DFT results

Q: What does ωB97X-D3(BJ) give for the gas-phase oxidative addition MoCp(CO)(NO) + CH3OH → MoH(CH3O)Cp(CO)(NO)?
A: The reacting O-H bond distance in reactant 2 is 0.96 angstrom, the Mayer bond index for the O-H bond that reacts in the second reactant is 0.98 and the Hirshfeld charge on O in the second reactant is -0.26 e.

Task: estimate the ωB97X-D3(BJ) result for SiH$_2$I$_2$ + OH → SiHI$_2$ + H$_2$O (abstraction, gas phase).
Answer: O–H internuclear separation for the new bond in the second-listed product 0.96 angstrom, Mayer bond order (MBO) of the newly formed O–H bond in the second product 1.00 and Hirshfeld atomic charge of O in the second reaction product -0.33 e

Q: What does ωB97X-D3(BJ) give for the transition state of the gas-phase oxidative addition WCp2 + H2O → WHCp2(OH) (triplet path)?
A: The bond-breaking O···H distance is 1.58 angstrom, the Mayer bond order for the O-H bond being cleaved is 0.23, the length of the developing tungsten–oxygen bond is 2.62 angstrom, the MBO of the forming W–O bond is 0.39, the length of the developing tungsten–hydrogen bond is 1.74 angstrom and the MBO of the forming W–H bond is 0.67.

Q: What does ωB97X-D3(BJ) give for the reactant complex of the gas-phase oxidative addition RhCl(CO) + H2O → RhH(OH)Cl(CO) (triplet)?
A: The O-H internuclear distance for the bond broken in going from reactants to products is 0.98 angstrom, the O-H Mayer bond order (bond broken by the reaction) is 0.94, the Rh-O internuclear distance for the bond formed in going from reactants to products is 2.43 angstrom, the bond order (Mayer) of the Rh–O bond formed on going from reactants to products is 0.21, the Rh-H internuclear distance for the bond formed in going from reactants to products is 2.59 angstrom and the bond order (Mayer) of the Rh–H bond formed on going from reactants to products is 0.00.

Q: What does ωB97X-D3(BJ) give for the transition state for gas-phase oxidative addition of CH$_3$OH to RhCl(CO)$_2$ to give RhH(CH$_3$O)Cl(CO)$_2$ (singlet path)?
A: The bond-breaking O···H distance is 1.63 angstrom, the Mayer bond order for the O-H bond being cleaved is 0.24, the length of the developing rhodium–oxygen bond is 2.00 angstrom, the MBO of the forming Rh–O bond is 0.57, the length of the developing rhodium–hydrogen bond is 1.54 angstrom and the MBO of the forming Rh–H bond is 0.73.

Task: estimate the ωB97X-D3(BJ) result for the reactant complex of the gas-phase oxidative addition Ru(dmbd)(CO)2 + H2O → RuH(dmbd)(OH)(CO)2 (singlet; dmbd: 2,3-dimethylbutadiene).
Answer: O-H internuclear distance for the bond broken in going from reactants to products 0.97 angstrom, O-H Mayer bond order (bond broken by the reaction) 0.96, Ru-O internuclear distance for the bond formed in going from reactants to products 2.32 angstrom, bond order (Mayer) of the Ru–O bond formed on going from reactants to products 0.25, Ru-H internuclear distance for the bond formed in going from reactants to products 2.70 angstrom and bond order (Mayer) of the Ru–H bond formed on going from reactants to products 0.00

Q: What does ωB97X-D3(BJ) give for Ru(CO)$_4$ + H$_2$O → RuH(OH)(CO)$_4$ (gas phase, oxidative addition)?
A: The internuclear distance R(O-H) of the ruptured bond in the reaction product is 2.60 angstrom, the MBO(O···H) for the cleaved bond in the product is 0.00, the r_Ru–O (new bond, product geometry) is 2.06 angstrom, the Mayer bond order of the product's new ruthenium–oxygen bond is 0.81, the r_Ru–H (new bond, product geometry) is 1.62 angstrom and the Mayer bond order of the product's new ruthenium–hydrogen bond is 0.84.

Q: What does ωB97X-D3(BJ) give for the transition state of the gas-phase oxidative addition IrCp(CO) + H2O → IrHCp(OH)(CO) (singlet path)?
A: The bond-breaking O···H distance is 1.32 angstrom, the Mayer bond order for the O-H bond being cleaved is 0.37, the length of the developing iridium–oxygen bond is 2.13 angstrom, the MBO of the forming Ir–O bond is 0.50, the length of the developing iridium–hydrogen bond is 1.66 angstrom and the MBO of the forming Ir–H bond is 0.59.